DFT results

Within LDA, Pb2BiTaO6 (P4/mmm, tetragonal) is found to have a DOS within ~0.2 eV of E_F of 0.215 states/eV per atom.
NbZrO4 (P-4m2, tetragonal) (-0.5% (110) biaxial strain) was studied in GGA-PBEsol, where its DOS within ~0.2 eV of E_F equals 0.635 states/eV per atom.
CoPd3GeSi3 (Pm, monoclinic) (pressurized to 4 GPa) was studied in GGA-PBEsol, where its DOS within ~0.2 eV of E_F equals 0.291 states/eV per atom.
Within WC, Hf2Ti3N5 (C2/m, monoclinic) is found to have a DOS within ~0.2 eV of E_F of 0.398 states/eV per atom.